DFT results

PBEsol on rescaled r2SCAN geometries run on Pt2Si (diplatinum silicide) in No. 139, unsupported 1.89-nm-thick nanosheet with (001) faces, made, 13 atomic layers, Si-terminated on both sides, T = 300 K, transport along [010] (remark: not checked against measurements) finished: ballistic conductance per unit width G/W = 10.6 G₀/nm, specific ballistic conductance Gb/A = 0.437 ×10¹⁵ S/m², ballistic conductance per unit area normalised by its bulk value = 0.875, conductivity normalised by its bulk value at the same constant τ = 0.544
DFT (PBEsol) run on Co (cobalt) in No. 194, unsupported 1.19-nm-thick nanosheet with (0001) faces, made, 6-atomic-layer slab, ordered Cl adsorption on the top side at a coverage of 9.6 × 10¹⁴ atoms/cm², conduction along [1-100] at 300 K (remark: not checked against measurements; the adsorbed atoms are so close that they probably repel and overlap) finished: ballistic conductance per unit width G/W = 16.6 G₀/nm, specific ballistic conductance Gb/A = 1.08 ×10¹⁵ S/m², ballistic conductance per unit area normalised by its bulk value = 0.993, conductivity normalised by its bulk value at the same constant τ = 0.968, majority-spin ballistic conductance fraction G_maj/(G_maj + G_min) = 44 %
RPBE on rescaled r2SCAN geometries run on AlCu3 in No. 59, unsupported 0.84-nm-thick nanosheet with (100) faces, made, 4 atomic planes, setting with b longer than a, at 300 K, conduction along [010] (remark: not checked against measurements) finished: ballistic conductance per unit width G/W = 9.75 G₀/nm, specific ballistic conductance Gb/A = 0.882 ×10¹⁵ S/m², ballistic conductance per unit area normalised by its bulk value = 0.925, conductivity normalised by its bulk value at the same constant τ = 0.854
PBEsol + non-self-consistent spin-orbit coupling on rescaled r2SCAN geometries run on TaP in I41md, free-standing 0.57 nm thick (001) film, 4 atomic layers, unlike faces with the top one Ta-terminated, with 9 F atoms/nm² adsorbed in an ordered layer on the top face, 300 K, current along the more conductive in-plane <100> axis (remark: not checked against measurements) finished: conductance per unit width in the ballistic limit (Fermi energy shifted by -0.2 eV) = 6.38 G₀/nm, conductance per unit width in the ballistic limit (Fermi energy shifted by -0.1 eV) = 5.97 G₀/nm, conductance per unit width in the ballistic limit (Fermi energy shifted by +0.1 eV) = 5.83 G₀/nm, conductance per unit width in the ballistic limit (Fermi energy shifted by +0.2 eV) = 4.75 G₀/nm
DFT (r2SCAN) run on AlPt in No. 198, unsupported 1.22-nm-thick nanosheet with (100) faces, made, 10 atomic layers, Al/Pt termination on both surfaces, each cut 0.92 Å above the next Al/Pt layer, ordered O adlayer on the top surface at 4.2 atoms/nm², T = 300 K, transport along the higher-conductance in-plane <100> direction (remark: not checked against measurements) finished: ballistic conductance per unit width G/W = 3.78 G₀/nm, specific ballistic conductance Gb/A = 0.240 ×10¹⁵ S/m², ballistic conductance per unit area normalised by its bulk value = 1.19, conductivity normalised by its bulk value at the same constant τ = 0.818, G_bal/G_bal,clean along the same crystal direction = 0.757
RPBE on rescaled r2SCAN geometries run on NbP in I41md, free-standing 1.84 nm thick (100) film, 11 atomic layers, 300 K, current along [001] (remark: not checked against measurements; functionals differ widely on its moments; very sensitive to the Fermi level; another spin state competes) finished: conductance per unit width in the ballistic limit (Fermi energy shifted by -0.2 eV) = 2.32 G₀/nm, conductance per unit width in the ballistic limit (Fermi energy shifted by -0.1 eV) = 2.40 G₀/nm, conductance per unit width in the ballistic limit (Fermi energy shifted by +0.1 eV) = 2.65 G₀/nm, conductance per unit width in the ballistic limit (Fermi energy shifted by +0.2 eV) = 3.72 G₀/nm
RPBE on rescaled r2SCAN geometries run on TiAl (titanium aluminide) in No. 123, unsupported 1.27-nm-thick nanosheet with (110) faces, made, 9-layer film with Al termination top and bottom, indexed on the four-atom cell, 300 K, I ∥ [001] (remark: not checked against measurements; a lower magnetic state may have been missed) finished: conductance per unit width in the ballistic limit (Fermi energy shifted by -0.2 eV) = 9.54 G₀/nm, conductance per unit width in the ballistic limit (Fermi energy shifted by -0.1 eV) = 9.33 G₀/nm, conductance per unit width in the ballistic limit (Fermi energy shifted by +0.1 eV) = 8.53 G₀/nm, conductance per unit width in the ballistic limit (Fermi energy shifted by +0.2 eV) = 9.92 G₀/nm
DFT (r2SCAN) run on Al3Sc (scandium trialuminide) in No. 221, unsupported 0.94-nm-thick nanosheet with (111) faces, made, conduction along [1-21] at 300 K, 4 atomic planes thick (remark: not checked against measurements) finished: conductance per unit width in the ballistic limit (Fermi energy shifted by +0.2 eV) = 5.22 G₀/nm
DFT (r2SCAN) run on TiSi2 (titanium disilicide) in No. 63, unsupported 0.8-nm-thick nanosheet with (110) faces, made, 14 atomic planes, both surfaces truncated at the Si plane 0.40 Å above the next Si plane, current in the [1-10] direction at 300 K (remark: not checked against measurements) finished: conductance per unit width in the ballistic limit (Fermi energy shifted by -0.2 eV) = 3.08 G₀/nm, conductance per unit width in the ballistic limit (Fermi energy shifted by -0.1 eV) = 3.50 G₀/nm, conductance per unit width in the ballistic limit (Fermi energy shifted by +0.1 eV) = 3.24 G₀/nm, conductance per unit width in the ballistic limit (Fermi energy shifted by +0.2 eV) = 2.45 G₀/nm
DFT (r2SCAN) run on MoP in P-6m2, free-standing 0.65 nm thick (11-20) film, 4 atomic layers, with 5.6 O atoms/nm² adsorbed in an ordered layer on the top face, 300 K, current along [1-100] (remark: not checked against measurements; a lower magnetic state may have been missed; magnetic here, unlike the bulk, perhaps spuriously; functionals differ widely on its moments; very sensitive to the Fermi level; another spin state competes) finished: conductance per unit width in the ballistic limit (Fermi energy shifted by -0.2 eV) = 2.26 G₀/nm, conductance per unit width in the ballistic limit (Fermi energy shifted by -0.1 eV) = 1.11 G₀/nm, conductance per unit width in the ballistic limit (Fermi energy shifted by +0.1 eV) = 2.29 G₀/nm, conductance per unit width in the ballistic limit (Fermi energy shifted by +0.2 eV) = 2.91 G₀/nm
PBEsol + non-self-consistent spin-orbit coupling on rescaled r2SCAN geometries run on WSi2 (tungsten disilicide) in No. 139, unsupported 4.09-nm-thick nanosheet with (110) faces, made, conduction along [1-1-1] at 300 K, 18 atomic planes thick (remark: not checked against measurements) finished: ballistic conductance per unit width G/W = 11.1 G₀/nm, specific ballistic conductance Gb/A = 0.211 ×10¹⁵ S/m², ballistic conductance per unit area normalised by its bulk value = 1.29, conductivity normalised by its bulk value at the same constant τ = 0.730
DFT (r2SCAN) run on TaN in Fm-3m, free-standing 0.78 nm thick (110) film, 5 atomic layers, 300 K, current along [1-10] (remark: not checked against measurements; magnetic here, unlike the bulk, perhaps spuriously) finished: conductance per unit width in the ballistic limit (Fermi energy shifted by -0.2 eV) = 6.54 G₀/nm, conductance per unit width in the ballistic limit (Fermi energy shifted by -0.1 eV) = 6.46 G₀/nm, conductance per unit width in the ballistic limit (Fermi energy shifted by +0.1 eV) = 5.90 G₀/nm, conductance per unit width in the ballistic limit (Fermi energy shifted by +0.2 eV) = 5.55 G₀/nm